compound, symmetry, case, functional, remark, result
Pb2HfZrO6, "P1, No. 1", -, RS-DDH, "doubtful: the cells may differ in a second way, such as a distortion that only some of them made, so their differences needn't come from the stated change", computed band gap 4.0 eV
BiInO2S, "P4mm, No. 99", -, DFT (PBEsol), doubtful: two programs disagree under PBEsol, hole mass (harmonic mean over directions) 1.094 m_e
Xe, "P63/mmc, No. 194", at 3 gigapascals, SevenNet-l3i5+D3(BJ) (machine-learned potential), -, volume 49 Å³/atom
Hf3TiC4, Cmmm, -, DFT (PBEsol), -, elastic Debye temperature 592.8 K